Computed values

GGA-PBEsol predicts that the band of the bend of HfH bonded to four O (one mode per cell) at the reacting site after the step O-Hf(OMe)3* → O-HfH(OMe)2* + H2C=O (earlier: Hf(OMe)4 monomer binds at O-H and loses OMe as MeOH) on (101)-oriented alpha-cristobalite SiO2 with 4.9 Q3 Si-OH surface sites per nm² (in-plane cell area of 1.6 nm²) (remark: not checked against measurements; another conformer than in r2SCAN+rVV10; the product may have lower forms) has an infrared intensity (per cell, field normal to the surface) of 0.0 km/mol.